First-principles data

[DD-PBE0 on HSE06 geometries] monoclinic ZrO2 in P21/c, Mn on Zr's site, charge -2, spin 5/2, about C1 symmetry, nucleus: Zr with 7 O at 1.97 to 2.33 Å, 3.85 Å from the atom with the most spin (remark: hardly checked against measurements for such a metal; the isotropic part is numerically unsure by about 3 MHz; the isotropic part lacks core polarization): ⁹¹Zr Fermi contact term A_iso = -1.22 MHz
[ωB97M-V//ωB97X-D3(BJ)] gaseous Te(hmds), name: (bis(trimethylsilyl)amido)tellurium (remark: not checked against measurements): AEA = 2.04 eV
[DD-r2SCAN] α-Al2O3, In_Al, net spin 1 μB at charge -1 and 0 μB at charge -2 (remark: one charge is never the lowest (negative U); such values missed their lab check): emission linewidth at 0 K for hole capture by the -2 charge state = 0.69 eV
[PBEsol ΔSCF on HSE06 geometries] a-ZrO2/a-SiO2 stack, Si atom (bonded to 3 O at 1.66 to 1.70 Å and 1 Zr at 2.88 Å; 1.4 Å from the defect's centre; 0.9 Å into the amorphous SiO2 from the interface) at an O vacancy (charge 0; 0.3 Å into the amorphous ZrO2 from the interface) in a stack (remark: atoms' shifts narrowly missed their lab check; one small model of the interface; the frozen core made Si's shifts 12% too large in test molecules): Si 2p core-level shift with respect to the mean binding energy in the interior of a-SiO2 without the defect = -1.71 eV, Si 2p binding energy shift due to initial-state effects, relative to the line averaged over the interior of the amorphous SiO2 before the defect is introduced = -0.91 eV, final-state contribution to the Si 2p core-level shift relative to the mean line inside defect-free amorphous SiO2 = -0.80 eV
[DD-PBE0 on HSE06 geometries] HfSiO4 in I41/amd, F on O's site next to Si on Hf's site, charge +2, spin 1/2, about C1 symmetry, nucleus: O with 1 Si at 1.57 Å and 1 Hf at 2.06 Å, 2.55 Å from the atom with the most spin: isotropic ¹⁷O HFCC = -14.5 MHz, ¹⁷O dipolar hyperfine coupling T (A∥ = a_iso + 2T) = -14.8 MHz, quadrupolar coupling constant χ of oxygen-17 = -3.16 MHz, spin density integrated over the atom's Voronoi cell = 0.085 electrons
[r2SCAN+rVV10] clean Si0.75Ge0.25(001)-(2×1) at the in-plane lattice constant of Si (−1.0% strain), reaction Ga (adatom) + Si (top layer) → Ga (top layer) + Si (adatom) (an adatom's exchange into the top layer), 2.36 nm² cell (remark: not checked against measurements; a bare dimer is flat rather than buckled in some state; one random arrangement of the alloy): Δ_rE = 0.56 eV
[LAK on r2SCAN geometries] amorphous indium gallium zinc oxide with an atomic ratio of In:Ga:Zn = 3:1:1, Zn atom (bonded to 5 O; 2.32 Å from the defect) at an O vacancy holding one H (charge +1; as H on metal; the missing O was bonded to 2 In, 1 Ga and 1 Zn; nearest metals Ga at 1.8 Å, Zn at 2.3 Å, In at 2.6 Å, In at 2.9 Å and In at 3.1 Å) (remark: such values missed their lab check; a learned potential made the glass): ⁶⁷Zn C_Q = 17.6 MHz
[r2SCAN+rVV10] hydroxylated monoclinic HfO2(-111) surface with terminal and bridging OH densities of 2.3 and 2.3 nm⁻², respectively, reaction O-H* + Fe(iPr-amd)2 → O-Fe(iPr-amd)* + HiPr-amd (first ligand exchange; iPr-amd = N,N'-diisopropylacetamidinato), 1.31 nm² cell (remark: crowded by its periodic images): R(H-N) in the transition-state geometry, new bond = 1.23 Å, R(Fe-O) in the transition-state geometry, new bond = 2.37 Å, d(O–H) at the TS (bond cleaved) = 1.24 Å, TS bond length of the shorter of the two Fe–N bonds that are cleaved = 2.24 Å, transition-state interatomic distance of the Fe–N bond broken in the reaction, larger of two values = 2.88 Å, lower limit of the transition-state imaginary frequency = 651 cm⁻¹
[HSE06 on r2SCAN geometries] amorphous ternary oxide containing gallium and zinc in a mole ratio of 2 to 1, O atom (bonded to 3 Ga at 1.87 to 1.92 Å) (the higher in coupling of 2 such), defect-free, quenched sample 7 (remark: such values missed their lab check; a learned potential made the glass): ¹⁷O quadrupolar coupling constant C_Q = 6.15 MHz
[B3LYP-D4/C-PCM] the second transition state in the aqueous cleavage of the Si-O bond of Si(OSiH3)3-OSiH3 (a cluster model of SiO2) by H3PO4 with H3O⁺, 3 further explicit waters, etchant at 1 mol/L, its parts already together, associative path; at this point: Si-O breaks: Si–O_LG distance (LG: leaving group) = 2.206 Å, absolute value of the imaginary frequency = 87 cm⁻¹
[PBEsol] Al diffusion along the Σ13 (431)[-111] symmetric tilt grain boundary in fcc Cu (remark: the same calculation in r2SCAN missed its lab check): activation energy Q for diffusion parallel to [-111], incl. any defect formation = 1.53 eV, activation energy Q for diffusion parallel to [2-57], incl. any defect formation = 1.59 eV
[B2GP-PLYP-D3(BJ)//ωB97X-D3(BJ)] gas-phase dissociative ionization e⁻ + Ga(NH2)(NHtBu)2 → Ga(NHtBu)2⁺ + NH2 + 2 e⁻ (remark: not checked against measurements): 0 K thermochemical threshold energy = 9.53 eV